Calculated properties

Formula; Space group; Method; Modulus of elasticity in shear [GPa]; Young's modulus (Y) [GPa]
orthorhombic Ti2TaB4; Imm2; r²SCAN; 234; 539